[DD-PBE0 on HSE06 geometries] w-aluminium nitride, carbon substituting for nitrogen paired with a vacancy on the nitrogen sublattice, charge +3, spin 1/2, about Cs symmetry, nucleus: Al with 2 N at 1.80 Å and 1 C at 1.89 Å, 1.89 Å from the atom with the most spin: ²⁷Al nuclear quadrupole coupling constant (NQCC) = 32.4 MHz, Voronoi spin population of the atom = -0.004 electrons
[hybrid DFT (HSE06)] alpha-aluminum(III) oxide (R3̄c, #167), carbon substituting for oxygen paired with nitrogen substituting for oxygen, charge 0, spin 1/2, about C1 symmetry, nucleus: Al with 5 O at 1.87 to 2.00 Å and 1 C at 2.04 Å, 2.04 Å from the atom with the most spin: ²⁷Al nuclear quadrupole coupling constant (NQCC) = -6.82 MHz, quadrupolar asymmetry parameter ηQ = 0.57, Voronoi spin population of the atom = 0.028 electrons, Ns↑ − Ns↓ in the atom's PAW sphere = 0.005 electrons, Np↑ − Np↓ in the atom's PAW sphere = 0.009 electrons, d-projected spin magnetization within the atom's PAW sphere = 0.006 electrons